r²SCAN+DMFT at 600 K with a fixed double counting, paramagnetic gives FePd₂Be₃ intermetallic in No. 123 (double counting: fixed, bands: r2scan, kelvin: 600) a DMFT-calculated electronic gap of the paramagnet of 0.0 eV, a largest long-time local moment (z component, paramagnetic DMFT) of 0.59 Bohr magnetons and a largest single-axis instantaneous local moment from dynamical mean-field theory of 1.64 Bohr magnetons.

a photovoltaic cell's simulation (drift-diffusion from r²SCAN and HSE06, with an input set by hand) predicts that Li₂AgAsS₄ in No. 82 (light: 520, lifetime: 1, gap: HSE06, bands: semilocal, shift: -0.34) (remark: with an input set by hand) has an optical-to-electrical conversion efficiency under 520 nm laser irradiation of 30.1 %, a Voc under 520 nm laser irradiation of 1.70 V, a short-circuit current density Jsc normalized to laser irradiance at 520 nm of 264 mA/W and a PV cell fill factor under monochromatic laser light at 520 nm of 67 %.